According to r²SCAN+rVV10, gadolinium-doped wurtzite GaN (33.3% of cation sites) (Ga32Gd16N48 SQS (one configuration), (0001) film strained biaxially by -3%, homogeneous +P to -P or reverse switching through the layered hexagonal structure) has a Ps along c (ΔP/2) of 122.5 μC/cm², an average anion displacement during polarization switching, measured against the cations of 1.386 angstrom and a path-averaged effective charge of an anion of -2.88 e.